Crystal  Symmetry  Case  Method  Net moment [μB/atom]
Hf₂TiVO₈  Cm  (001) plane strained biaxially by +1.2%  PBEsol  0.08
CoAl  R-3m  spins ferromagnetic  r2SCAN  0.67